Relaxed structures from a DFT study of La on Cd's site in Mg3CdTe4 (P-43m)

They can include metastable forms and reference structures, such as a clean host or a free molecule. Learned potentials proposed many of the starting structures, and made any amorphous part.

A periodic cell (Cd5LaMg18Te24, net moment 1 μB), relaxed in HSE06 with forces of up to 0.12 eV/Å left:
48
Lattice="6.4584 -6.4584 6.4584 6.4584 -6.4584 -6.4584 6.4584 12.9167 0" pbc="T T T"
La 13.155 6.192 -6.199
Te 11.3 -1.603 -4.789
Te 8.03 1.565 -4.817
Te 8.211 -4.546 -4.651
Te 10.987 4.677 -4.649
Mg 9.618 -6.545 -3.296
Mg 13.025 3.314 -3.315
Mg 12.895 -3.265 -3.229
Mg 9.714 0.043 -3.209
Mg 6.391 -3.127 -3.089
Mg 9.597 6.533 -3.097
Te 11.25 -4.879 -1.674
Te 14.536 -1.673 -1.653
Te 11.349 1.681 -1.676
Te 8.068 -8.06 -1.569
Te 8.123 -1.569 -1.596
Te 4.814 1.627 -1.628
Te 8.037 4.803 -1.608
Te 4.752 -4.745 -1.535
Cd 12.904 -6.482 -0.065
Cd 12.885 -0.032 -0.062
Cd 6.422 -6.407 0.019
Mg 16.033 -3.328 -0.022
Mg 9.708 -3.238 -0.037
Cd 6.505 0.056 0.021
Mg 9.716 3.228 -0.045
Mg 16.121 3.217 -0.006
Mg 3.299 3.323 -0.024
Cd 6.444 6.449 0.013
Mg 3.089 -3.067 0.131
Te 11.318 -8.123 1.579
Te 8.098 -4.788 1.615
Te 4.897 -1.599 1.634
Te 11.285 -1.644 1.612
Te 14.544 1.561 1.575
Te 8.133 1.673 1.637
Te 11.261 4.832 1.613
Te 8.096 8.034 1.636
Mg 9.77 -6.413 3.096
Mg 12.866 3.141 3.091
Mg 6.466 -3.226 3.228
Mg 12.901 -3.237 3.214
Mg 9.706 0.002 3.199
Mg 9.678 6.431 3.237
Te 14.675 4.694 4.506
Te 8.119 -1.629 4.792
Te 11.286 1.635 4.825
Te 11.284 8.081 4.816

A periodic cell (Cd5LaMg18Te24, charge +1), relaxed in DD-RSH-CAM with forces of up to 0.17 eV/Å left:
48
Lattice="6.4584 -6.4584 6.4584 6.4584 -6.4584 -6.4584 6.4584 12.9167 0" pbc="T T T"
Te 11.302 -1.602 -4.791
Te 8.072 1.605 -4.788
Te 8.228 -4.684 -4.697
Te 11.152 4.689 -4.708
Mg 9.766 -6.457 -3.157
Mg 6.453 -3.154 -3.154
Mg 12.92 -3.224 -3.221
Mg 9.689 0.001 -3.206
Mg 6.446 3.224 -3.222
Mg 12.919 3.156 -3.158
Mg 9.612 6.456 -3.163
Te 8.068 -8.064 -1.662
Te 11.303 8.065 -1.662
Te 11.314 -4.803 -1.594
Te 8.108 -1.611 -1.589
Te 14.567 -1.637 -1.639
Te 4.802 1.636 -1.639
Te 11.269 1.611 -1.588
Te 8.062 4.801 -1.602
La 12.91 -12.902 0.004
Cd 6.457 -6.458 0.015
Cd 12.943 -6.469 -0.003
Mg 3.294 -3.282 -0.002
Mg 16.067 -3.309 -0.02
Mg 9.692 -3.228 0.02
Cd 12.901 -0.052 0.002
Cd 6.474 0.052 -0.001
Mg 9.68 3.226 0.017
Mg 3.306 3.31 -0.019
Mg 16.074 3.283 -0.001
Cd 6.435 6.466 -0.012
Te 11.303 -8.128 1.6
Te 8.09 -4.825 1.641
Te 4.803 -1.591 1.595
Te 14.568 1.595 1.599
Te 11.28 4.825 1.639
Te 8.066 8.128 1.597
Te 11.275 -1.648 1.658
Te 8.094 1.651 1.658
Mg 6.478 -3.149 3.149
Mg 9.754 -6.442 3.155
Mg 9.682 -0.001 3.219
Mg 12.886 3.15 3.152
Mg 9.612 6.439 3.151
Te 4.701 -4.698 4.674
Te 14.658 4.703 4.683
Te 8.1 -1.644 4.813
Te 11.267 1.639 4.812

A periodic cell (Cd5LaMg18Te24, net moment 1 μB), relaxed in DD-RSH-CAM with forces of up to 0.15 eV/Å left:
48
Lattice="6.4584 -6.4584 6.4584 6.4584 -6.4584 -6.4584 6.4584 12.9167 0" pbc="T T T"
La 13.149 6.199 -6.2
Te 11.297 -1.607 -4.787
Te 8.034 1.571 -4.814
Te 8.208 -4.554 -4.654
Te 10.995 4.682 -4.653
Mg 9.621 -6.542 -3.294
Mg 13.022 3.311 -3.311
Mg 9.713 0.043 -3.21
Mg 6.392 -3.129 -3.092
Mg 9.598 6.531 -3.1
Te 11.25 -4.872 -1.675
Te 14.54 -1.677 -1.657
Te 11.343 1.682 -1.677
Te 8.074 -8.066 -1.576
Te 8.125 -1.573 -1.6
Te 4.809 1.632 -1.632
Te 8.04 4.8 -1.611
Te 4.75 -4.744 -1.542
Cd 12.905 -6.483 -0.064
Cd 12.887 -0.033 -0.062
Cd 6.423 -6.408 0.019
Mg 16.036 -3.324 -0.021
Mg 9.706 -3.238 -0.036
Cd 6.503 0.055 0.021
Mg 9.715 3.23 -0.043
Mg 16.123 3.216 -0.006
Mg 3.296 3.32 -0.023
Cd 6.444 6.451 0.014
Mg 3.091 -3.07 0.127
Te 11.313 -8.127 1.584
Te 8.102 -4.786 1.619
Te 4.891 -1.605 1.64
Te 11.281 -1.648 1.615
Te 14.547 1.567 1.58
Te 8.136 1.676 1.639
Te 11.258 4.829 1.617
Te 8.101 8.041 1.642
Mg 9.767 -6.415 3.098
Mg 12.868 3.144 3.095
Mg 6.465 -3.228 3.229
Mg 12.901 -3.237 3.214
Mg 9.705 0.002 3.199
Mg 6.437 3.194 3.228
Mg 9.679 6.431 3.237
Te 14.672 4.698 4.513
Te 8.124 -1.634 4.788
Te 11.282 1.639 4.821
Te 11.281 8.083 4.812

A periodic cell (Cd5LaMg18Te24, charge -1), relaxed in DD-RSH-CAM with forces of up to 0.21 eV/Å left:
48
Lattice="6.4584 -6.4584 6.4584 6.4584 -6.4584 -6.4584 6.4584 12.9167 0" pbc="T T T"
La 13.145 6.225 -6.21
Te 11.304 -1.633 -4.762
Te 8.022 1.54 -4.819
Te 10.972 4.7 -4.653
Te 8.175 -4.517 -4.644
Mg 13.416 3.68 -3.653
Mg 9.287 -6.9 -3.604
Mg 12.857 -3.338 -3.196
Mg 9.766 0.083 -3.189
Mg 6.371 -3.152 -3.018
Mg 9.64 6.551 -3.043
Te 11.131 -4.985 -1.795
Te 11.435 1.791 -1.801
Te 14.503 -1.728 -1.627
Te 8.173 -1.575 -1.618
Te 4.816 1.636 -1.63
Te 17.696 1.655 -1.649
Te 8.061 4.764 -1.625
Te 8.06 -8.055 -1.389
Te 4.649 -4.643 -1.449
Cd 12.842 -6.438 -0.125
Mg 9.751 -3.29 -0.086
Cd 12.834 0.03 -0.136
Mg 9.781 3.191 -0.086
Cd 6.34 -6.319 0.037
Mg 16.034 -3.337 0.007
Cd 6.565 0.077 -0.007
Mg 3.299 3.31 0.01
Cd 6.438 6.397 -0.005
Mg 16.126 3.205 0.084
Mg 2.806 -2.778 0.488
Te 11.362 -8.13 1.613
Te 8.135 -4.78 1.63
Te 11.291 -1.652 1.578
Te 5.046 -1.607 1.649
Te 14.544 1.509 1.607
Te 8.172 1.698 1.64
Te 11.263 4.804 1.634
Te 8.119 7.891 1.657
Mg 9.78 -6.435 3.096
Mg 12.884 3.124 3.097
Mg 12.905 -3.237 3.189
Mg 9.713 -0.018 3.183
Mg 6.52 -3.245 3.27
Mg 9.681 6.353 3.288
Te 14.677 4.69 4.504
Te 8.15 -1.622 4.822
Te 11.281 1.623 4.828

A periodic cell (Cd5LaMg18Te24, charge -2, net moment 1 μB), relaxed in DD-RSH-CAM:
48
Lattice="6.4584 -6.4584 6.4584 6.4584 -6.4584 -6.4584 6.4584 12.9167 0" pbc="T T T"
Te 7.954 -4.638 -4.866
Te 11.243 -1.663 -4.781
Te 10.944 4.61 -4.405
Mg 9.049 -6.993 -3.826
Mg 13.398 3.504 -3.595
Mg 12.804 -3.358 -3.212
Mg 9.728 0.096 -3.235
Mg 6.381 -3.179 -3.106
Mg 9.621 6.6 -3.006
Te 11.082 -4.976 -1.813
Te 11.42 1.724 -1.771
Te 8.154 -1.583 -1.659
Te 11.307 -11.11 -1.603
Te 14.413 -1.748 -1.634
Te 4.848 1.687 -1.638
Te 8.032 4.803 -1.59
Te 8.076 -8.051 -1.435
Te 4.683 -4.622 -1.446
Cd 12.863 -6.337 -0.136
Mg 9.753 -3.268 -0.103
Mg 16.195 -3.126 -0.076
Cd 12.847 0.021 -0.077
Mg 9.772 3.202 -0.113
Cd 6.365 -6.332 0.003
Cd 6.559 0.066 -0.021
Mg 3.216 3.271 -0.001
La 6.405 12.39 0.033
Mg 9.691 -9.641 0.105
Cd 6.505 6.417 0.149
Mg 9.227 10.028 0.506
Te 11.386 -8.031 1.609
Te 14.563 -4.811 1.558
Te 8.112 -4.736 1.624
Te 4.98 -1.563 1.622
Te 11.271 -1.647 1.608
Te 14.549 1.557 1.616
Te 8.177 1.697 1.638
Te 11.285 4.787 1.586
Te 8.287 7.748 1.838
Mg 9.788 -6.361 3.102
Mg 12.954 -3.218 3.167
Mg 6.51 -3.144 3.249
Mg 9.759 0.038 3.227
Mg 12.886 3.205 3.156
Mg 9.962 6.18 3.591
Te 8.369 -8.279 4.471
Te 8.156 -1.556 4.814
Te 11.374 1.614 4.888

A periodic cell (Cd5LaMg18Te24, charge -3), relaxed in DD-RSH-CAM with forces of up to 0.13 eV/Å left:
48
Lattice="6.4584 -6.4584 6.4584 6.4584 -6.4584 -6.4584 6.4584 12.9167 0" pbc="T T T"
Te 8.001 -4.624 -4.844
Te 11.263 -1.68 -4.777
Te 10.942 4.644 -4.417
Mg 9.035 -7.028 -3.855
Mg 13.377 3.476 -3.604
Mg 9.705 0.115 -3.305
Mg 12.798 -3.366 -3.181
Mg 6.371 -3.16 -3.136
Mg 9.555 6.631 -3.063
Te 11.086 -5.02 -1.807
Te 11.417 1.69 -1.802
Te 8.147 -1.57 -1.685
Te 4.863 1.696 -1.661
Te 14.335 -1.728 -1.605
Te 8.028 4.78 -1.62
Te 11.246 -11.098 -1.54
Te 8.1 -8.075 -1.454
Te 4.675 -4.615 -1.496
Mg 16.593 -2.851 -0.447
Mg 9.76 3.164 -0.171
Cd 6.365 -6.339 -0.081
Cd 12.922 -6.278 -0.088
Mg 9.736 -3.286 -0.142
Cd 6.554 0.068 -0.029
Cd 12.888 0.104 0.003
Mg 3.238 3.28 -0.013
La 6.44 12.409 0.032
Mg 16.062 3.244 0.204
Cd 6.605 6.396 0.22
Mg 9.215 9.995 0.511
Te 14.671 -4.714 1.469
Te 11.247 4.799 1.454
Te 11.38 -8.012 1.588
Te 8.081 -4.745 1.605
Te 11.266 -1.693 1.559
Te 4.983 -1.584 1.605
Te 8.173 1.687 1.642
Te 14.37 1.718 1.791
Te 8.352 7.739 1.904
Mg 9.786 -6.346 3.089
Mg 12.992 -3.249 3.102
Mg 9.706 -0.078 3.179
Mg 6.453 -3.193 3.265
Mg 12.483 3.547 3.6
Mg 10.222 5.883 3.821
Te 8.431 -8.273 4.482
Te 8.099 -1.61 4.819
Te 11.341 1.343 4.884

A periodic cell (Cd5LaMg18Te24, net moment 1 μB), relaxed in DD-RSH-CAM with forces of up to 0.20 eV/Å left:
48
Lattice="6.4584 -6.4584 6.4584 6.4584 -6.4584 -6.4584 6.4584 12.9167 0" pbc="T T T"
La 6.475 -6.421 -6.432
Te 11.297 -1.594 -4.791
Te 8.079 1.598 -4.788
Te 8.262 -4.646 -4.632
Te 11.115 4.658 -4.644
Mg 9.757 -6.437 -3.156
Mg 6.468 -3.157 -3.155
Mg 12.913 -3.216 -3.216
Mg 9.687 0 -3.191
Mg 6.453 3.216 -3.219
Mg 12.898 3.162 -3.161
Mg 9.615 6.439 -3.164
Te 8.075 -8.073 -1.655
Te 14.584 -1.648 -1.652
Te 4.784 1.648 -1.652
Te 11.293 8.075 -1.654
Te 11.335 -4.808 -1.577
Te 8.097 -1.59 -1.567
Te 11.274 1.594 -1.569
Te 8.042 4.805 -1.587
Cd 12.959 -6.497 -0.001
Mg 16.095 -3.287 0.008
Mg 3.262 -3.243 -0.033
Mg 9.689 -3.232 0.012
Cd 12.925 -0.072 0.003
Cd 6.447 0.074 0.004
Mg 9.68 3.232 0.011
Mg 16.105 3.243 -0.034
Mg 3.277 3.29 0.009
Cd 6.42 6.493 -0.008
Cd 12.913 6.459 0.002
Te 11.311 -8.142 1.587
Te 8.093 -4.82 1.631
Te 4.79 -1.576 1.587
Te 14.576 1.583 1.59
Te 11.271 4.824 1.631
Te 8.056 8.143 1.585
Te 11.276 -1.657 1.66
Te 8.092 1.661 1.661
Mg 9.747 -6.469 3.145
Mg 6.447 -3.159 3.143
Mg 12.912 3.159 3.142
Mg 9.62 6.473 3.148
Mg 9.682 0 3.216
Te 4.696 -4.691 4.63
Te 14.674 4.687 4.621
Te 8.109 -1.658 4.795
Te 11.257 1.653 4.797

A periodic cell (Cd5LaMg18Te24, charge -1, net moment 2 μB), relaxed in DD-RSH-CAM:
48
Lattice="6.4584 -6.4584 6.4584 6.4584 -6.4584 -6.4584 6.4584 12.9167 0" pbc="T T T"
Te 11.303 -1.606 -4.784
Te 8.03 1.58 -4.805
Te 8.19 -4.508 -4.575
Te 10.976 4.724 -4.604
Mg 9.63 -6.541 -3.386
Mg 12.972 3.291 -3.363
Mg 12.902 -3.259 -3.225
Mg 9.693 0.025 -3.213
Mg 6.324 -3.126 -3.088
Mg 9.585 6.575 -3.106
Te 8.07 -8.07 -1.652
Te 11.246 -4.871 -1.694
Te 11.322 1.661 -1.679
Te 14.56 -1.7 -1.649
Te 8.092 -1.568 -1.605
Te 4.778 1.615 -1.607
Te 8.015 4.813 -1.626
Te 11.128 8.236 -1.487
Cd 12.915 -6.469 -0.084
Cd 6.41 -6.392 -0.073
Mg 9.688 -3.239 -0.062
Cd 12.887 -0.056 -0.076
Mg 9.702 3.245 -0.069
Mg 16.138 3.198 -0.082
Mg 16.07 -3.28 0.037
Cd 6.495 0.053 0.049
Mg 3.26 3.293 0.036
Cd 6.461 6.477 0.033
La 0.377 -0.342 0.232
Mg 2.965 -2.909 0.271
Te 11.303 -8.117 1.532
Te 14.534 1.576 1.532
Te 8.103 -4.803 1.582
Te 11.267 -1.662 1.614
Te 8.151 1.689 1.644
Te 11.255 4.842 1.571
Te 4.988 -1.641 1.706
Te 8.124 7.996 1.699
Mg 12.852 3.152 3.05
Mg 9.757 -6.425 3.071
Mg 12.872 -3.254 3.233
Mg 9.725 0.016 3.215
Mg 6.512 -3.297 3.3
Mg 9.741 6.426 3.29
Te 14.733 4.615 4.399
Te 8.163 -1.632 4.806
Te 11.29 1.667 4.836
Te 4.89 -4.891 4.867

A periodic cell (Cd5LaMg18Te24, charge -3, net moment 2 μB), relaxed in DD-RSH-CAM:
48
Lattice="6.4584 -6.4584 6.4584 6.4584 -6.4584 -6.4584 6.4584 12.9167 0" pbc="T T T"
Te 8.192 -4.862 -4.799
Te 11.191 4.438 -4.392
Mg 9.764 6.692 -3.602
Mg 6.444 -3.315 -3.324
Mg 12.765 -3.285 -3.3
Mg 9.642 0.048 -3.342
Mg 9.653 -6.624 -3.212
Mg 13.114 2.992 -3.08
Te 8.115 4.936 -1.795
Te 11.242 -4.936 -1.672
Te 4.839 -4.837 -1.665
Te 8.091 -1.65 -1.727
Te 4.851 1.692 -1.724
Te 14.175 -1.669 -1.619
Te 1.825 -1.612 -1.582
Te 11.234 1.518 -1.598
Te 14.703 4.634 -1.488
Mg 16.541 -2.622 -0.438
Mg 9.64 3.285 -0.174
Mg 9.68 -3.262 -0.099
Cd 6.493 0.049 -0.112
Cd 12.922 6.338 -0.136
La 18.794 -0.026 -0.022
Mg 3.222 3.196 -0.039
Cd 6.558 6.474 -0.002
Cd 12.979 -6.405 0.058
Mg 9.687 9.566 0.053
Cd 12.881 0.075 0.208
Mg 16.288 2.756 0.328
Te 8.127 -4.894 1.538
Te 14.649 -4.699 1.499
Te 4.864 -1.584 1.513
Te 11.186 4.828 1.479
Te 11.318 -8.104 1.6
Te 11.18 -1.711 1.646
Te 8.085 1.683 1.58
Te 4.781 4.827 1.552
Te 8.233 7.904 1.728
Te 14.186 1.862 1.913
Mg 6.571 -3.146 3.031
Mg 13.001 -3.213 3.142
Mg 9.745 -6.489 3.191
Mg 9.649 -0.001 3.203
Mg 12.383 3.779 3.804
Mg 10.055 5.967 3.816
Te 4.646 -4.444 4.416
Te 8.079 -1.645 4.801
Te 11.182 1.487 4.888
